{"compound": "Mg4RhCu intermetallic", "space_group": "P4/mmm", "method": "r2SCAN", "resistivity from phonons at 300 K (in the basal plane) [μΩ cm]": 5.405, "resistivity from phonons at 300 K (along c) [μΩ cm]": 6.163, "electron-phonon coupling constant λ": 0.181, "electrons' mean free path at 300 K [nm]": 24.36}
{"compound": "Mn6MoW2 intermetallic", "space_group": "Fmmm", "method": "PBEsol", "remark": "doubtful: it relaxed to a cell whose proportions differ from the given one's by over 8%", "volume [Å³/atom]": 12.4}
{"compound": "Pt", "space_group": "Fm-3m", "system": "+2.25% biaxial strain in the (111) plane, other dimensions held", "method": "GFN1-xTB (tight binding)", "energy relative to the unstrained cell [meV/atom]": 20.02, "mean in-plane stress, positive in tension [GPa]": 7.309}
{"compound": "Cu2HgGeSe2Te2", "space_group": "Fmm2", "system": "-1.6% biaxial strain in the (010) plane", "method": "vdW-DF3-opt2", "calculated band gap [eV]": 0.00}
{"compound": "InBiO4 (indium bismuth oxide)", "space_group": "P2/c", "system": "under biaxial strain of -1.5% in the (001) plane", "method": "HSE06", "volume [Å³/atom]": 12.7}
{"compound": "CdHgZn2Se4 (cadmium mercury zinc selenide)", "space_group": "Cm", "system": "[100] axis strained uniaxially by -1%", "method": "r2SCAN", "calculated band gap [eV]": 0.82}
{"compound": "V2Ru2Pt3Au intermetallic", "space_group": "Fmmm", "method": "LDA", "net moment [μB/atom]": 0.08}
{"compound": "TaPt8", "space_group": "I4/mmm", "system": "+0.8% uniaxial strain along [100]", "method": "PBEsol", "density of states within about 0.2 eV of the Fermi level [states/eV per atom]": 0.853, "energy relative to the unstrained cell [meV/atom]": 0.717, "uniaxial stress, positive in tension [GPa]": 1.942}